intermetallic Nb$_6$FeGa$_2$ [#189]; DFT-r2SCAN; magnetisation μ$_{0M}$: 0.031 T; DOS spin polarization at E$_F$: 7 %